DFT results

rhombohedral Al3GaBAs5 (R3m, #160), -1.5% biaxial strain parallel to (0001) / HSE06 / calculated direct gap Eg,dir 0.996 eV / energy difference ΔE with respect to the unstrained lattice 5.361 meV per atom / average of the two in-plane principal stresses (tension taken as positive) -2.774 GPa
tetragonal Ga4CO4 (I-4, #82), +1.5% uniaxial deformation along [110], cell otherwise fixed / GFN1-xTB (tight binding) / energy difference ΔE with respect to the unstrained lattice 1.359 meV per atom / stress along the uniaxial loading direction (positive for tension) 2.043 GPa
hexagonal In2MnZr6 (P-62m, #189) / r2SCAN / DOS near EF (about ±0.2 eV) 0.956 states/eV per atom
tetragonal Mo5Ta2 (I4/mmm, #139) / HISS / lowest zone-center optical phonon frequency (negative if imaginary) 75.93 1/cm